Simulation summary

r2SCAN+rVV10 run on RaThSb₂ (R-3m) finished: basal-plane hole effective mass = 0.38 m_e, hole effective mass along the c axis = 0.81 m_e
r2SCAN+rVV10 run on TlPbBiCl₆ (P-31c) finished: basal-plane hole effective mass = 0.88 m_e, hole effective mass along the c axis = 0.80 m_e
r2SCAN+rVV10 run on SrGa2Br8 (C2/m) finished: mh* (∥ b) = 3.1 m_e, effective hole mass along a direction tilted 12° from the normal to the a–b plane = 4.4 m_e, effective mass of holes at 12° to the a-axis = 7.1 m_e
r2SCAN run on CaAsO3 (P-1) finished: valence-band hole effective mass at an angle of 11° to c = 2.2 m_e, hole effective mass at 9° from the b axis = 6.8 m_e, hole effective mass at 6° from the normal to the bc plane = 17 m_e
r2SCAN+rVV10 run on C₁₈H₁₂N₂S₂ (C2) finished: mh* (∥ b) = 2.2 m_e, effective hole mass along a direction tilted 25° from the normal to the a–b plane = 3.3 m_e, hole mass mh at 7 degrees from [10−1] = 7.0 m_e
r2SCAN run on Nd₂MoO₄(SeO₃)₂ (P-1) finished: effective mass of holes at 4° to the ac-plane normal = 6.0 m_e, effective mass of holes at 5° to the a-axis = 27 m_e
r2SCAN+rVV10 run on C₁₀H₁₆Cu₃N₁₀Zn (P-1) finished: effective mass of holes at 17° to the ac-plane normal = 16 m_e
r2SCAN run on K₃ScMo₃O₁₂ (Pca2₁) finished: hole effective mass along the c axis = 15 m_e, mh* (∥ b) = 17 m_e, a-axis hole mass mh,a = 43 m_e
r2SCAN+rVV10 run on C9H10N2OS (P21) finished: hole mass mh at 14 degrees from [10−1] = 4.1 m_e, hole mass mh at 22 degrees from [101] = 5.2 m_e, mh* (∥ b) = 21 m_e
r2SCAN run on BaSO₃ (P2₁/m) finished: valence-band hole effective mass at an angle of 15° to c = 1.4 m_e, hole effective mass at 15° from the normal to the bc plane = 2.5 m_e, mh* (∥ b) = 7.3 m_e
r2SCAN+rVV10 run on SrTe2F10 (C2/c) finished: effective hole mass along a direction tilted 25° from the normal to the a–b plane = 1.3 m_e, mh* (∥ b) = 3.9 m_e, effective mass of holes in the [10−1] direction = 16 m_e
r2SCAN+rVV10 run on Ba₃YSb₃ (C2/c) finished: effective mass of holes at 11° to the a-axis = 0.13 m_e, effective hole mass along a direction tilted 11° from the normal to the a–b plane = 0.38 m_e, mh* (∥ b) = 0.40 m_e
r2SCAN run on defect chalcopyrite HgAl2Se4 (I-4) finished: basal-plane hole effective mass = 1.8 m_e, hole effective mass along the c axis = 1.3 m_e
r2SCAN run on NaCuSc2Se4 (Cmcm) finished: a-axis hole mass mh,a = 0.28 m_e, hole effective mass along the c axis = 1.2 m_e, mh* (∥ b) = 2.6 m_e
r2SCAN+rVV10 run on ZrBr2 (P-1) finished: valence-band hole effective mass at an angle of 10° to c = 3.7 m_e, hole effective mass at 7° from the b axis = 4.5 m_e, effective mass of holes normal to the (100) plane = 40 m_e
r2SCAN run on SrB2O2(OH)4 (C2/c) finished: hole effective mass along the c axis = 2.5 m_e, mh* (∥ b) = 4.2 m_e, a-axis hole mass mh,a = 14 m_e